{"compound": "monoclinic HfO2", "space_group": "P21/c, No. 14", "system": "N atom occupying an O lattice site, charge +2, spin 1/2, on the O site with 3 Hf at a mean 2.08 Å, about C1 symmetry, nucleus: O with 3 Hf at 2.06 to 2.15 Å, 2.6 Å from the atom with the most spin", "method": "DD-PBE0 on HSE06 geometries", "remark": "the sign means little, as η is near 1", "¹⁷O quadrupole coupling constant [MHz]": 0.77}
{"compound": "α-quartz SiO2", "space_group": "P3221", "system": "Al on Si's site next to As on Si's site, charge +1, spin 1/2, about C1 symmetry, nucleus: O with 2 Si at 1.60 to 1.63 Å, 2.62 Å from the atom with the most spin", "method": "r2SCAN on HSE06 geometries", "remark": "HSE06, which gave the structure, may spread the hole too far", "¹⁷O quadrupole coupling constant [MHz]": -4.75, "net unpaired spin inside the atomic Voronoi polyhedron [electrons]": 0.028}